{"compound": "monoclinic Pd1 S6 Ta2", "space_group": "C2/m, No. 12", "system": "H_{i} center, in the growth that favours it most", "method": "r²SCAN+rVV10 with HSE06 band edges", "defect formation energy with EF halfway between the VBM and CBM [eV]": 0.77}
{"compound": "tetragonal Cd1 Mg1 Te2", "space_group": "I-42d, No. 122", "system": "In_{Cd} center", "method": "DD-RSH-CAM", "transition level ε(+1/0) measured from the VBM [eV]": 2.39, "transition level ε(+1/0) measured down from the CBM [eV]": 0.60, "transition level ε(0/-1) measured from the VBM [eV]": 2.48, "transition level ε(0/-1) measured down from the CBM [eV]": 0.50}
{"compound": "fcc samarium metal", "system": "(111)-oriented surface, Sm-terminated, with Sm beneath", "method": "DFT-r2SCAN", "work function φ [eV]": 3.22, "experimental value": "Sm (rhombohedral, R-3m): work function = 2.7 eV"}
{"compound": "Ta1.5Sb0.5O5", "space_group": "C2/c, No. 15", "system": "random substitutional alloy", "method": "DFT-r2SCAN", "average Ta–O nearest-neighbor distance [Å]": 2.00, "average Sb–O nearest-neighbor distance [Å]": 1.99}
{"compound": "zinc(II) oxide (ZnO)", "system": "Cu_{Zn}–N_{O} complex", "method": "PBE0", "association energy (energy released on pairing) for Cu_{Zn}^0 + N_{O}^+2 → (Cu_{Zn}-N_{O})^+2 [eV]": 1.26, "association energy (energy released on pairing) for Cu_{Zn}^0 + N_{O}^0 → (Cu_{Zn}-N_{O})^0 [eV]": 0.42, "association energy (energy released on pairing) for Cu_{Zn}^0 + N_{O}^-1 → (Cu_{Zn}-N_{O})^-1 [eV]": 0.30}
{"compound": "tetragonal Be12 W1", "space_group": "I4/mmm, No. 139", "system": "(100)-oriented surface, Be-terminated, with Be and 4 Be beneath", "method": "DFT-r2SCAN", "work function φ [eV]": 4.97}
{"compound": "Ag2CdSiTe4", "space_group": "I-42m", "system": "Cd vacancy, in the growth that favours it most", "method": "r²SCAN+rVV10 with HSE06 band edges", "remark": "further charges may be stable", "defect formation energy with EF halfway between the VBM and CBM [eV]": 0.54}
{"compound": "LaVO4", "space_group": "P21/c", "system": "Cl on O's site, site 4e at 0.34 0.61 0.02", "method": "r²SCAN with HSE06 band edges", "transition level ε(+1/0) measured from the VBM [eV]": 3.38, "transition level ε(+1/0) measured down from the CBM [eV]": 1.77}
{"compound": "orthorhombic Cs2 O9 P2 U1", "space_group": "Pmmn, No. 59", "system": "H_{i} center", "method": "DFT-HSE06", "transition level ε(+1/0) measured from the VBM [eV]": 3.19, "transition level ε(+1/0) measured down from the CBM [eV]": 1.17}
{"compound": "cubic Ni7 Pt1", "space_group": "Fm-3m, No. 225", "system": "(100)-oriented surface, Ni3Pt-terminated, with 4 Ni beneath", "method": "DFT-r2SCAN", "work function φ [eV]": 5.10}
{"compound": "rhombohedral Ba1 Pt3", "space_group": "R-3m, No. 166", "system": "(10-14)-oriented surface, Pt-terminated, with BaPt beneath", "method": "DFT-r2SCAN", "Δz of surface Pt (positive away from the slab center) [Å]": -0.34}
{"compound": "monoclinic As3 Cd2 P1 Sn2", "space_group": "C2, No. 5", "system": "(100)-oriented surface, terminated by half a layer of As, with CdSn beneath, from the bulk band edges", "method": "DFT-HSE06", "ionization potential [eV]": 5.23}